Simulation summary

crystal  space group  system  theory  E$_{coh}$ [eV/atom]  measured
α-MgH$_{2}$  -  on the r2SCAN structure  AFQMC  2.38  cohesive energy 658.3 kJ/mol (enthalpy of atomisation at 298 K)
BiSeI  Pnma  -  r²SCAN  2.50  -
ScCl3  R-3  on the r2SCAN+rVV10 structure  AFQMC  4.44  cohesive energy 4.45 eV per atom (heats of formation)
zabuyelite (Li$_{2}$CO$_{3}$)  C2/c, monoclinic  on the r2SCAN structure  diffusion Monte Carlo  5.23  -
1T-PtS$_{2}$  -  -  r²SCAN  4.31  cohesive energy 4.25 eV per atom (heats of formation)
delafossite AgInO$_{2}$  R-3m, rhombohedral  -  r²SCAN  3.97  -
monoclinic barium gallium selenide BaGa$_{4}$Se$_{7}$  Pc, monoclinic  -  r²SCAN  3.63  -
Cd4As2Br3  Pa-3  -  r²SCAN  2.19  -
tetragonal intermetallic Re$_{2}$Al  I4/mmm, tetragonal  -  r²SCAN+rVV10  6.87  -
monoclinic potassium ytterbium tungsten oxide KYbW$_{2}$O$_{8}$  C2/c, monoclinic  -  r²SCAN  6.14  -
rutile SnO$_{2}$  P4$_{2}$/mnm, tetragonal  -  r²SCAN  4.81  cohesive energy 1381.1 kJ/mol (enthalpy of atomisation at 298.15 K)
C15 LuIr$_{2}$  -  -  r²SCAN  7.03  -
orthorhombic silver niobium oxide AgNbO$_{3}$  Pbcm, orthorhombic  -  r²SCAN  5.64  -
hexagonal rhenium carbide Re$_{2}$C  P6$_{3}$/mmc, hexagonal  -  r²SCAN  7.55  -
rhombohedral AsI$_{3}$  R-3, rhombohedral  on the r2SCAN+rVV10 structure  AFQMC  2.01  cohesive energy 1.76 eV per atom (heats of formation)
orthorhombic Pb$_{2}$(VO)$_{3}$(SeO$_{3}$)$_{5}$  Pnma, orthorhombic  -  r²SCAN  4.48  -
monoclinic gallium tin selenide Ga$_{4}$SnSe$_{7}$  Pc, monoclinic  -  r²SCAN  3.37  -
monoclinic AuTeI  P2$_{1}$/c, monoclinic  -  r²SCAN  2.47  -
α-Li$_{3}$N  -  on the r2SCAN structure  RPA  2.71  -
beta-Ge3N4  P63/m  -  r²SCAN+rVV10  4.71  -
YGa2  P6/mmm  on the r2SCAN structure  RPA  3.98  -
pyrite-type NiSe$_{2}$  -  -  r²SCAN  3.56  -
B33 HfPt  Cmcm  -  r²SCAN  7.28  -
monoclinic potassium gadolinium fluoride K$_{3}$GdF$_{6}$  P2$_{1}$/c, monoclinic  -  r²SCAN  4.71  -
zinc blende AgI  -  -  r²SCAN  2.37  AgI (phase not stated): cohesive energy 109 kcal/mol
orthorhombic NaAsSe$_{2}$  Pbca, orthorhombic  -  r²SCAN  2.90  -
B1 RbBr  -  -  r²SCAN  3.02  cohesive energy 139.3 kcal/mol
Cr2O3  R-3c  on the r2SCAN+U structure  RPA  5.22  cohesive energy 5.54 eV per atom (heats of formation)
C15 TaCo2  Fd-3m  -  r²SCAN  5.87  -
orthorhombic mercury chloride HgCl$_{2}$  Pnma, orthorhombic  -  r²SCAN+rVV10  1.97  cohesive energy 125.8 kcal/mol, or 1.818 eV per atom (298 K)
trigonal barium nickel tantalum oxide Ba$_{3}$NiTa$_{2}$O$_{9}$  P-3m1, trigonal  -  r²SCAN  6.54  -
K2WO4  C2/m  -  r²SCAN  5.36  -